DFT results

compound & symmetry & theory & remark & result & observed \\
\hline
Ba₃In₂O₆ & I4/mmm & a calculation of effective masses (r2SCAN on HSE06's structure, without spin-orbit coupling) & or more & hole mass in the heaviest direction 50 mₑ & - \\
SrZn₄O₅ & P6₃mc & r2SCAN & or more & hole mass in the heaviest direction 50 mₑ & - \\
Ba₃TiO₅ & I4/mcm & r2SCAN & or more & hole mass in the heaviest direction 50 mₑ & - \\
InAl₂N₃ & Cmc2₁ & r2SCAN & - & hole mass in the heaviest direction 2.93 mₑ; holes' distance to the next band at their edge 0.06 eV; holes' least distance to the next band, among the states near their edge 0.00 eV; distance from the holes' edge to the other spin's 0.00 eV & - \\
CaGeO₃ wollastonite & - & r2SCAN & or more & hole mass in the heaviest direction 50 mₑ & - \\
bunsenite (NiO) & - & r2SCAN+U & - & hole mass in the heaviest direction 1.10 mₑ; holes' distance to the next band at their edge 0.00 eV; holes' least distance to the next band, among the states near their edge 0.00 eV; distance from the holes' edge to the other spin's 0.00 eV & hole mass = 6 m_e (rocksalt) \\
CaZn₂N₂ & P-3m1 & r2SCAN & - & hole mass in the heaviest direction 1.49 mₑ; holes' distance to the next band at their edge 0.00 eV; holes' least distance to the next band, among the states near their edge 0.00 eV; distance from the holes' edge to the other spin's 0.00 eV & - \\
LiGe₂N₃ & Cmc2₁ & r2SCAN & - & hole mass in the heaviest direction 6.05 mₑ; holes' distance to the next band at their edge 0.06 eV; holes' least distance to the next band, among the states near their edge 0.00 eV; distance from the holes' edge to the other spin's 0.00 eV & - \\
rock salt CaO & Fm-3m & r2SCAN & - & hole mass in the heaviest direction 1.41 mₑ; holes' distance to the next band at their edge 0.00 eV; holes' least distance to the next band, among the states near their edge 0.00 eV; distance from the holes' edge to the other spin's 0.00 eV & - \\
Bi2NiO6 & P42/mnm & r2SCAN+U & - & hole mass in the heaviest direction 11.53 mₑ; holes' distance to the next band at their edge 0.07 eV; holes' least distance to the next band, among the states near their edge 0.00 eV; distance from the holes' edge to the other spin's 0.00 eV & - \\
BeTe & F-43m & r2SCAN & - & hole mass in the heaviest direction 0.41 mₑ; holes' distance to the next band at their edge 0.00 eV; holes' least distance to the next band, among the states near their edge 0.00 eV; distance from the holes' edge to the other spin's 0.00 eV & - \\
KLaSiS4 & P21 & r2SCAN & or more & hole mass in the heaviest direction 50 mₑ & - \\
Ruddlesden–Popper Ba₃Sn₂O₇ & - & r2SCAN & - & hole mass in the heaviest direction 4.44 mₑ; holes' distance to the next band at their edge 0.14 eV; holes' least distance to the next band, among the states near their edge 0.00 eV; distance from the holes' edge to the other spin's 0.00 eV & - \\
chalcopyrite MgSnP₂ & - & r2SCAN & - & hole mass in the heaviest direction 0.66 mₑ; holes' distance to the next band at their edge 0.09 eV; holes' least distance to the next band, among the states near their edge 0.01 eV; distance from the holes' edge to the other spin's 0.00 eV & - \\
Ba₂Ga₆O₁₁ & Pnnm & a calculation of effective masses (r2SCAN on HSE06's structure, without spin-orbit coupling) & or more & hole mass in the heaviest direction 50 mₑ & - \\
AgAlTe2 & I-42d & r2SCAN+rVV10 & - & hole mass in the heaviest direction 0.70 mₑ; holes' distance to the next band at their edge 0.19 eV; holes' least distance to the next band, among the states near their edge 0.12 eV; distance from the holes' edge to the other spin's 0.00 eV & - \\
Ca₃Al₂O₆ & I4/mmm & a calculation of effective masses (r2SCAN on HSE06's structure, without spin-orbit coupling) & or more & hole mass in the heaviest direction 50 mₑ & - \\
Ba₂Bi₂O₅ & P2₁/c & r2SCAN & - & hole mass in the heaviest direction 2.18 mₑ; holes' distance to the next band at their edge 0.15 eV; holes' least distance to the next band, among the states near their edge 0.03 eV; distance from the holes' edge to the other spin's 0.00 eV & - \\
KAlMo2O8 & P-3m1 & r2SCAN+rVV10 & or more & hole mass in the heaviest direction 50 mₑ & - \\
Cd3Zn8SnTe12 & P1 & r2SCAN & - & hole mass in the heaviest direction 28.99 mₑ; holes' distance to the next band at their edge 1.24 eV; holes' least distance to the next band, among the states near their edge 0.79 eV; distance from the holes' edge to the other spin's 0.00 eV & - \\
YZnAsO & P4/nmm & r2SCAN & - & hole mass in the heaviest direction 1.92 mₑ; holes' distance to the next band at their edge 0.68 eV; holes' least distance to the next band, among the states near their edge 0.00 eV; distance from the holes' edge to the other spin's 0.00 eV & - \\